Computed values

Calculations on Ag2LiScF6 (Fm-3m) (at 6 GPa) with GGA-PBE yield a shear modulus (Hill average) of 29.12 GPa, a Young's modulus (Hill average) of 78.59 GPa, an elastic constant C11 of 135.7 GPa, an elastic constant C12 of 62.72 GPa and an elastic constant C44 of 25.03 GPa. Calculations on KHgCl3 (Pm-3m) with rVV10 yield a density of states within about 0.2 eV of the Fermi level of 0.083 states/eV per atom. Calculations on ordered Sn2.5Ge1.5C (Cm) with PET-MAD-S 1.6 (machine-learned potential) yield a lowest optical phonon at the zone centre (negative if imaginary) of 39.79 cm⁻¹. Calculations on KCNTe (Pbcm) with vdW-DF (remark: without LO-TO splitting) yield a top optical phonon of 1949 cm-1. Calculations on Li2SbNbO6 (R-3) (-0.75% uniaxial strain along [0001]) with LDA yield a calculated band gap of 2.84 eV. With GGA-PBEsol, we obtain for TiNbGe2 (Cmmm) (-1.5% biaxial strain in the (001) plane) a volume of 15.8 Å³/atom. With r²SCAN, we obtain for ordered Al0.25In0.5Ga0.25As (P-42m) (+1.6% [001] uniaxial strain, lateral dimensions fixed) (remark: without LO-TO splitting) a top optical phonon of 331 cm-1. Calculations on MgGeN2 (P3m1) (-2% isotropic strain within the (0001) plane) with MACE-MPA-0 (machine-learned potential) yield an energy relative to the unstrained cell of 8.922 meV/atom and a mean in-plane stress, positive in tension of -5.877 GPa.